1. ClF3 on low-cristobalite SiO2(101) with OSiMe3 and OH densities of 2.4 and 2.4 per nm², respectively, coverage 0.61 per nm², reacted: split into CH3Cl (with CH3 from the surface, unbound), CH3F (with CH3 from the surface, unbound) and 2 × F (on Si), 3 Cl-F bonds opened: r2SCAN+rVV10 (remark: not checked against measurements; one of several forms of this termination; other products may be lower) reactive chemisorption energy, gas-phase reference (negative = exothermic) -9.17 eV